Crystal & System & Functional & Remark & Decimal log of the ratio of uptake rates on oxidized Ru and on SiO$_{2}$ at 150 °C & Decimal log of the ratio of uptake rates on oxidized Ru and on SiO$_{2}$ at 250 °C & Decimal log of the ratio of uptake rates on oxidized Ru and on SiO$_{2}$ at 350 °C \\
\hline
disordered RuO2 layer on Ru(0001), with 3.8 OH per nm² (a model of ruthenium's native oxide) versus amorphous SiO2 with 4.1 OH per nm² & initial uptake of tetrakis(dimethylamido)titanium with no inhibitor, precursor at 10 Pa & transition-state theory on optB88-vdW//r²SCAN+rVV10 (no better than guessing on published processes) & r2SCAN+rVV10 missed its lab check on sticking probabilities; first steps on ideal surfaces, not a film's selectivity; one patch of a glass that a learned potential made; the slab has a lower form; this approach missed its lab check on selectivity; uptake on SiO2 may be too high; uptake on oxidised Ru may be too high & 0.0 & 0.0 & 0.0 \\